Simulation summary

ordered Zr₀.₅Ti₀.₅N(110) slab [P4/mmm, No. 123] | DFT-r2SCAN | work function: 2.25 eV